Simulation summary

r2SCAN meta-GGA predicts that intermetallic TiNb3W3Al (R3, No. 146) (-0.75% [11-20] uniaxial strain) has a mean atomic volume of 16.6 Å^3/atom.
MS0 gives intermetallic Rb3KCa2Pb2 (Pm, No. 6) (+1% biaxial strain parallel to (100)) a mean atomic volume of 53.7 Å^3/atom.
DFT (PBEsol) predicts that ordered MnSn0.5Ge0.5 (I4mm, No. 107) has a mean atomic volume of 14.7 Å^3/atom.
SevenNet-l3i5 (machine-learned potential) gives intermetallic Sc5MnPd4 (P4/mmm, No. 123) a mean atomic volume of 17.9 Å^3/atom.
MACE-MPA-0+D3(BJ) (machine-learned potential) gives VSn2Pt2S10 (P-3m1) a mean atomic volume of 19.8 Å^3/atom.
optB88-vdW predicts that Sn3S2Te (P-3m1, No. 164) has a mean atomic volume of 28.2 Å^3/atom.
r2SCAN meta-GGA gives intermetallic Ta4VW (Pmma, No. 51) a mean atomic volume of 16.9 Å^3/atom.
rMS-RPBEl gives NaAu3GeTe4 (P-43m, No. 215) a mean atomic volume of 31.4 Å^3/atom.